Calculations on Mn3TeO6 [R-3] with r2SCANh yield a net spin moment of 0.00 μB per atom. With the Bethe-Salpeter equation for an X-ray absorption spectrum (on r2SCAN's bands), we obtain for Ba4SrO5 [I4/m] (remark: at one of O's 2 sites) a BSE-calculated cross-section σ at the first peak of the oxygen K-edge NEXAFS spectrum of 1.82 Mb. Calculations on RaZn₂O₃ [Immm, #71] with r²SCAN yield a largest eigenvalue of κ_lat (r2SCAN, phonon BTE, T = 300 K) of 3.52 W/mK. Calculations on BaSi4O9 [P-6c2] with r²SCAN yield a theoretical density of 3.80 g/cm³, a ΔE vs. competing phases of 10 meV/atom and an atomization energy per atom of 6.38 eV/atom. With r2SCAN+rVV10, we obtain for CuMnInSe₃ [P-4, #81] a calculated band gap of 0.69 eV. Calculations on AgBiO₂ [P2₁/m, #11] with vdW-DF3-opt2 yield a ΔE_f of -0.89 eV/atom. With Boltzmann equation in r2SCAN, we obtain for NaGdPd₂F₈ [I422, #97] a fractional contribution of intermode tunnelling to κ_ph at T = 300 K from the phonon Boltzmann equation in r2SCAN of 9.58 % and an average relative linewidth ⟨Γ/ω⟩ at 300 K from the r2SCAN phonon Boltzmann equation of 3.66 %. Calculations on ordered Hg₀.₂Zn₀.₈S [R3m, #160] with phonons at Γ and the response to a field (r2SCAN+rVV10) yield an AMSET input static dielectric constant ε_0 of 10.5 and an effective polar optical phonon energy of 26 meV. Calculations on ErFeC₂ [Amm2, #38] with r²SCAN yield a theoretical density of 8.59 g/cm³, a ΔE vs. competing phases of 29 meV/atom and a D(E_F) of 0.40 per eV per atom. Calculations on ZrMn6Ge6 [P6/mmm] with r²SCAN yield a bulk modulus of 144 GPa. Calculations on Ti₃SnO [Pm-3m, #221] with r²SCAN yield a bulk modulus of 136 GPa. Calculations on a (102) slab of NiAl₂ [I4/mmm, #139] (no spin) with r²SCAN yield a surface energy of 1.78 J/m2. With strained cells' levels (r2SCAN, without spin-orbit coupling), we obtain for CdI2-type germanium diiodide a valence-band deformation potential of 3.6 eV. With HSE06, we obtain for BaLa₂PdO₅ [P4/mbm, #127] a calculated lowest direct bandgap of 4.33 eV. With r²SCAN, we obtain for a (10-10) slab of Zr₁₀Ga₃Bi₃ [P-62m, #189] an electron work function of 4.15 eV. With r2SCAN, from the Fermi surface, we obtain for ZnTi₄N₃ [P6₃/mmc, #194] a direction-averaged plasma frequency of 3.14 eV. Calculations on the (131) surface of V5B6 [Cmmm] with r²SCAN yield an electron work function of 4.67 eV. With r²SCAN, we obtain for a (110) slab of Hf₂ZrO [Cc, #9] a surface energy of 2.09 J/m2. Calculations on AgZnInSe₃ [Cc, #9] with r2SCAN+rVV10 yield a ΔE_f of -0.59 eV/atom. With r2SCAN+rVV10, we obtain for a (10-13) slab of Na₇Cd₂ [P-3m1, #164] an electron work function of 2.67 eV. With r²SCAN, we obtain for Hf2PbC [P63/mmc] a G of 83 GPa and a modulus of elasticity in tension of 207 GPa. With r2SCAN with the gap of HSE06, with independent particles, we obtain for rhombohedral LaAlO3 [R-3c] a largest principal refractive index in the long-wavelength limit of 2.02 and an oscillator energy in the single-oscillator model of refractive index dispersion of 10.7 eV. Calculations on Dy₃SnC [Pm-3m, #221] with r²SCAN yield an intrinsic resistivity at 300 K of 34.0 μΩ-cm. With r²SCAN, we obtain for Ba₂GaSn₃ [P3m1, #156] a ΔE_f of -0.67 eV/atom.